Calculated properties

CuCoNiAl (space group F4̄3m, No. 216) by PBE (remark: not the ground state) -> calculated band gap 0.00 eV
disodium molybdate (Na₂MoO₄) (space group Cmcm, No. 63) by B3LYP -> calculated band gap 6.16 eV [expt.: Na2MoO4 (Fd-3m): optical gap = 4.57 eV (absorption edge from [F(R)hv]^2 plot, UV-Vis diffuse reflectance)]
NiCoSi4 (space group R-3m), at 1.5 GPa by r2SCAN -> calculated band gap 0.00 eV
Ni2CuSb (space group Fm-3m) by AM05 -> calculated band gap 0.00 eV
SnO2 (space group P42/nmc), on the lattice of ZrO2 by GW (G0W0@PBE) -> calculated band gap 1.83 eV [expt.: SnO2 (P42/mnm): band gap = 3.7 eV (n-type)]
Co3NiSi8 (space group Cmmm), -4.5% biaxial strain in the (001) plane, other dimensions held by PBE -> calculated band gap 0.00 eV
Cd₃SSeTe (space group P3m1, No. 156) by revPBE (remark: doubtful: so small a gap may close between the k-points) -> calculated band gap 0.05 eV
Ni₃Sb (space group Fm3̄m, No. 225), in the unit cell of Ni₃Al by r2SCAN -> calculated band gap 0.00 eV